With r2SCAN, we obtain for CrFeCoSi (F-43m) (at 20 GPa) (remark: doubtful) a calculated energy gap of 0.00 eV.

Calculations on AgYO2 (P6_3/mmc) (-1% biaxial strain in the (11-20) plane) with PBEsol yield a calculated energy gap of 2.65 eV.

In experiments on SrHfO3 (cubic perovskite, Pm-3m), the band gap is 6.1 eV. With GW (G₀W₀@PBE), we obtain for SrHfO3 (R3m) a calculated energy gap of 5.45 eV.

With GW (G₀W₀@PBE), we obtain for TiGeC2 (P6_3mc) (-0.8% biaxial strain in the (0001) plane) (remark: doubtful: the step to a band edge, which was taken from another method's bands, may not hold here) a calculated energy gap of 1.61 eV.

Calculations on a sheet of WMoSe4 (+2.25% uniaxial strain in its plane, at right angles to a shortest lattice vector) with HSEsol yield a calculated energy gap of 1.89 eV.

With LDA, we obtain for AlB5P6 (Amm2) a calculated energy gap of 0.39 eV.

Calculations on K2PtH4 (I4/mmm) (-0.8% uniaxial strain along [100]) with r2SCAN yield a calculated energy gap of 2.98 eV.

With PBE0, we obtain for YLuO3 (R3c) a calculated energy gap of 6.76 eV.

Calculations on CdHgSeTe (R3m) (at 3 GPa) with PBE yield a calculated energy gap of 0.00 eV.

With PBE0@PBE, we obtain for TaNbO5 (P2/m) a calculated energy gap of 4.46 eV.

With GW (G₀W₀@PBE), we obtain for Ga2AlAs3 (Imm2) a calculated energy gap of 1.46 eV.

With PBE0, we obtain for CaPbSn2O6 (Amm2) a calculated energy gap of 3.35 eV.